According to r2SCAN+rVV10, glassy Si$_{22.1}$Al$_{5.6}$B$_{4.9}$Zr$_{2.5}$O$_{64.9}$ (remark: a learned potential made the glass) has a harmonic heat capacity (500 K) of 0.935 J/(g K) and a harmonic heat capacity (600 K) of 0.996 J/(g K).
At the r2SCAN level, a Fe$_{\mathrm{Si}}$ center in glassy HfSiO$_{4}$ (site-to-site average) (remark: the same calculation in HSE06 failed its lab check; a learned potential made the glass) shows a transition level above valence band (+1/0) of 0.38 eV, a transition level above valence band (0/-1) of 1.30 eV, a transition level above valence band (-1/-2) of 3.49 eV, a transition level above valence band (-2/-3) of 4.61 eV and a transition level above valence band (+1/-1) of 0.84 eV.